First-principles data

Formula	System	Functional	Remark	Result
free-standing (210) slab of antipolar orthorhombic (Pbca) ZrO2 with 3 cation layers	indexed on a 10.1 × 5.3 × 5.1 Å cell, bare	r²SCAN+rVV10	not checked against measurements; it may have no barrier to the lower form; only metastable	ECN of cation layer 1 from the higher-vacuum-level face 4.4; ECN of cation layer 2 from the higher-vacuum-level face 6.2; ECN of cation layer 3 from the higher-vacuum-level face 5.2
a free-standing (100) film of 7 cation layers cut from monoclinic (P21/c) HfO2	bare	r²SCAN+rVV10	not checked against measurements	ECN of cation layer 1 from the higher-vacuum-level face 5.3; ECN of cation layer 2 from the higher-vacuum-level face 6.7; ECN of cation layer 3 from the higher-vacuum-level face 6.8; ECN of cation layer 4 from the higher-vacuum-level face 6.8; ECN of cation layer 5 from the higher-vacuum-level face 6.8; ECN of cation layer 6 from the higher-vacuum-level face 6.8
polar o-phase (Pca21) Hf0.5Zr0.5O2 (010) film with 6 layers of metal ions and vacuum on both sides	polar axis c, Hf and Zr in alternate planes, with 1 × (O added as a peroxide) on each face per 27 Å² cell	r²SCAN+rVV10	not checked against measurements	ECN of cation layer 1 from the higher-vacuum-level face 6.1; ECN of cation layer 2 from the higher-vacuum-level face 6.2; ECN of cation layer 3 from the higher-vacuum-level face 6.8; ECN of cation layer 4 from the higher-vacuum-level face 6.8; ECN of cation layer 5 from the higher-vacuum-level face 6.1; ECN of cation layer 6 from the higher-vacuum-level face 5.9